DFT results

Crystal; Case; Method; Remark; QCC C_Q for In-115 [MHz]; Asymmetry parameter of the nuclear quadrupole interaction
amorphous indium gallium zinc oxide with an atomic ratio of In:Ga:Zn = 3:2:1; "In atom (bonded to 5 O; 3.95 Å from the defect) at an O vacancy with one H 6.8 Å away (charge +1; as H on metal; the missing O was bonded to 2 In, 1 Ga and 1 Zn; the metals nearest to the vacant site are Zn at 1.9 Å, In at 1.9 Å, Ga at 2.3 Å, In at 2.5 Å and In at 3.4 Å)"; r2SCAN; "such values missed their lab check, which had only other elements; a learned potential made the glass; includes a lasting rearrangement of the glass"; -159; 0.49